First-principles data

[DFT-r2SCAN] PtSn₂ZrSe₈ [C2/m]: mean bond length between the Se site and its 3 nearest neighbours = 2.674 Å
[DFT-r2SCAN] Pt₆Si₅ [P2₁/m]: shortest Pt–neighbor distance in the first coordination shell = 2.338 Å, largest Pt–ligand distance in the first coordination shell = 3.017 Å